Computed values

* OH-terminated amorphous SiO₂ (4.1 OH nm⁻²), reaction AsH3 → AsH2* + H* (with the H going to the surface's O, opening one of the surface's Si-O bonds), cell footprint 1.45 nm², gas pressure set to 10 Pa: transition-state theory on rev-vdW-DF2//r²SCAN+rVV10 (remark: this method missed its lab check on sticking probabilities; one patch of a glass that a learned potential made; the product can fall back, so it assumes a further step that takes 1 s; the slab has a lower form) log10(r_net / s⁻¹) per site at 150 °C, competing reactions neglected -20.8, log10(r_net / s⁻¹) per site at 250 °C, competing reactions neglected -18.9, log10(r_net / s⁻¹) per site at 350 °C, competing reactions neglected -17.6, log10(r_net / s⁻¹) per site at 450 °C, competing reactions neglected -16.6